PBEsol run on La4HfTi3O14 (space group R-3m) finished: me* = 1.04 mₑ
PBEsol run on HgZnSSe (space group R3m, no. 160) (remark: doubtful: the gap is so narrow that the bands may be inverted) finished: me* = 0.03 mₑ
PBEsol run on Na3AgSb4Se7S (space group Cm, no. 8) (remark: doubtful: the gap is so narrow that the bands may be inverted) finished: me* = 0.16 mₑ
r2SCAN+D3(BJ) run on Ga2TeSe (space group P-3m1, no. 164), freestanding sheet, 2 layers finished: me* = 0.15 mₑ
revPBE run on Ti2N2ClBr (space group R3m, no. 160) finished: me* = 1.35 mₑ
SCAN run on Cd2HgSTe2 (space group Imm2, no. 44) (remark: doubtful: the gap is so narrow that the bands may be inverted) finished: me* = 0.03 mₑ
PBEsol run on CaY2Se4 (space group P2/m) finished: me* = 0.39 mₑ
LDA run on Bi4SeS3I4 (space group Pm) finished: me* = 0.27 mₑ